Calculated properties

A neutral nickel vacancy (V<sub>Ni</sub>) in SrNi<sub>2</sub>Ge [P6<sub>3</sub>/mmc, hexagonal] (32-atom cell, μ<sub>i</sub> = μ<sub>i</sub>(pure element)) was studied in MACE-MPA-0 (machine-learned potential), where its formation enthalpy equals 0.55 eV.
the (100) Mg<sub>5</sub>Au<sub>3</sub> surface [I4/mcm, tetragonal] (10.6 Å slab) was studied in r2SCAN+SOC, where its electronic density of states near the Fermi level (within about 0.2 eV) equals 0.366 states/eV per atom.
Pd<sub>8</sub>AuSn<sub>6</sub> [R-3, rhombohedral] was studied in r2SCAN, where its lattice constant a equals 7.815 Å and its cell length c equals 16.43 Å.
Within r2SCAN, the (110) Ti<sub>2</sub>Ag<sub>5</sub> surface [I4/mmm, tetragonal] (6.1 Å slab) is found to have an electronic density of states near the Fermi level (within about 0.2 eV) of 0.894 states/eV per atom.
Within HSE06, Ba<sub>2</sub>LaNbO<sub>6</sub> [C2/m, monoclinic] is found to have a theoretical width of the largest electronic gap close to E<sub>F</sub> of 4.615 eV and a theoretical energy of the lowest unoccupied state relative to the highest occupied state of 4.615 eV.
Within HSE06, Ta<sub>2</sub>WMo<sub>2</sub> [Fmm2, orthorhombic] is found to have an electronic density of states near the Fermi level (within about 0.2 eV) of 0.499 states/eV per atom.
Within PBEsol, a thin (110)-oriented layer of ScPt<sub>2</sub>In (ca. 9 Å thick, outermost indium exchanged for aluminum) is found to have an electronic density of states near the Fermi level (within about 0.2 eV) of 0.453 states/eV per atom.
the (10-10) Pt<sub>2</sub>PdTe<sub>6</sub> surface [P-31m, trigonal] (12.1 Å slab) was studied in r2SCAN+SOC (remark: doubtful: it includes the strain energy of another functional's geometry), where its surface energy per unit area equals 0.77 J m⁻².
Rb<sub>2</sub>CuAuCl<sub>2</sub>Br<sub>4</sub> [I4/mmm, tetragonal] was studied in r2SCAN, where its volume per atom equals 30.0 Å³ per atom.
A neutral phosphorus vacancy (V<sub>P</sub>) in Al<sub>5</sub>PSb<sub>4</sub> [I-4, tetragonal] (calculated in a cell of 40 atoms) was studied in PBEsol, where its total spin moment per cell equals 1 Bohr magnetons and its maximum local spin moment equals 0.074 Bohr magnetons.
Within PET-OMat-S (machine-learned potential), nickel replacing palladium (Ni<sub>Pd</sub>) (10-fold site) in CaPd<sub>12</sub> [P6/mmm, hexagonal] (1-in-36 replacement) is found to have a substitutional energy of 0.02 eV.
Within SevenNet-l3i5 (machine-learned potential), the (001) surface of Ba2CuO4 [I4/mmm] (6.4 Å film) is found to have a surface energy per unit area of 0.28 J m⁻².
V3MnRe2Co3Pt3 [P-1] was studied in r2SCAN (remark: doubtful), where its volume per atom equals 13.4 Å³ per atom.
A neutral rhodium vacancy (V<sub>Rh</sub>) in IrRh [P4/mmm, tetragonal] (calculated in a cell of 32 atoms) was studied in PBEsol, where its electronic density of states near the Fermi level (within about 0.4 eV) equals 1.171 states/eV per atom.
the (001) Ti<sub>4</sub>MoN<sub>4</sub> surface [I4/m, tetragonal] (8.4 Å slab) was studied in HSE06, where its work function Φ equals 2.97 eV.
MgBe<sub>7</sub>C<sub>4</sub> [P-43m, cubic] was studied in SG4, where its double refraction (n<sub>e</sub> − n<sub>o</sub>) equals 0.000.
Zr<sub>2</sub>TiCo<sub>2</sub>Si<sub>3</sub> [Cmc2<sub>1</sub>, orthorhombic] was studied in r2SCAN+rVV10 (remark: doubtful: it includes the strain energy of another functional's geometry), where its heat of formation equals -0.82 eV/atom.
Within HISS, RhAuCu14 [Amm2] is found to have an electronic density of states near the Fermi level (within about 0.4 eV) of 0.240 states/eV per atom.
Tantalum replacing niobium (Ta<sub>Nb</sub>) in Nb<sub>2</sub>Pt<sub>9</sub>Au [P4/mmm, tetragonal] (1-in-8 replacement) was studied in HSE06, where its electronic density of states near the Fermi level (within about 0.4 eV) equals 0.349 states/eV per atom.
Fluorine replacing oxygen (F<sub>O</sub>) (3-fold site) in Na<sub>2</sub>CoSnO<sub>4</sub> [P2/m, monoclinic] (1-in-16 replacement) was studied in r2SCAN, where its substitutional energy equals 0.10 eV.
Within r2SCAN+rVV10+SOC, bismuth replacing antimony (Bi<sub>Sb</sub>) (site 2 of 2) in In<sub>4</sub>Sb<sub>3</sub>Se [I-42m, tetragonal] (1-in-12 replacement) is found to have an electronic density of states near the Fermi level (within about 0.4 eV) of 0.293 states/eV per atom.
Yttrium replacing strontium (Y<sub>Sr</sub>) in tetragonal SrTiO<sub>3</sub> [I4/mcm, tetragonal] (1-in-8 replacement) was studied in HSE06, where its substitutional energy equals -0.18 eV.
Within MACE-MPA-0 (machine-learned potential), InLuO<sub>3</sub> [Cmcm, orthorhombic] is found to have a volume per atom of 12.3 Å³ per atom.
Within r2SCAN+SOC, a neutral titanium vacancy (V<sub>Ti</sub>) in LaTiSb<sub>2</sub> [P4/nmm, tetragonal] (32-atom cell, μ<sub>i</sub> = μ<sub>i</sub>(pure element)) (remark: doubtful: it includes the strain energy of another functional's geometry) is found to have a formation enthalpy of 1.27 eV.
MgYAl<sub>4</sub> [Immm, orthorhombic] was studied in PET-OMAD-S (machine-learned potential), where its volume per atom equals 19.4 Å³ per atom.
Mg<sub>2</sub>Hg<sub>8</sub>S<sub>2</sub>Te<sub>7</sub>Se [Pm, monoclinic] was studied in r2SCAN, where its heat of formation equals -0.36 eV/atom.
Within r2SCAN, neutral antisite silver on the tantalum sublattice (Ag<sub>Ta</sub>) in TaCo<sub>4</sub>Ag [F-43m, cubic] (24-atom cell, μ<sub>i</sub> = μ<sub>i</sub>(pure element)) is found to have a formation enthalpy of 1.29 eV.
Within r2SCAN, the (100) CrIr surface [Pmma, orthorhombic] (12.5 Å slab) is found to have a work function Φ of 4.92 eV.
AmCl3 [P63/m] was studied in r2SCAN, where its maximum local spin moment equals 6.054 Bohr magnetons.
Within TM, the (100) Au<sub>4</sub>Ag<sub>3</sub>In<sub>2</sub> surface [C2/m, monoclinic] (8.8 Å slab) (remark: doubtful) is found to have an electronic density of states near the Fermi level (within about 0.2 eV) of 0.312 states/eV per atom.
Within HSE06, the (100) ScHfSn surface [P4/nmm, tetragonal] (10.5 Å slab) is found to have a theoretical E<sub>g</sub> of 0.00 eV.
Within optB86b-vdW, the (100) V<sub>2</sub>Al<sub>3</sub> surface [P4/m, tetragonal] (9.0 Å slab) is found to have an electronic density of states near the Fermi level (within about 0.2 eV) of 0.793 states/eV per atom.